Computed values

A recoiling Si atom in Si (Fd-3m) (bonded to 4 Si, 144-atom cell at 0 K, kicked along [-0.17 -0.23 1], 39° from pointing at a bonded neighbour, on a line that passes 1.5 Å from the Si atom 1.8 Å ahead, one trajectory after a recoil of 20.6 eV) was studied in r²SCAN molecular dynamics, where its displacement of the primary knock-on atom from its lattice site at 37.35 fs equals 3.28 Å, its displacement of the primary knock-on atom from its lattice site at 56.64 fs equals 3.89 Å and its displacement of the primary knock-on atom from its lattice site at 84.35 fs equals 4.00 Å.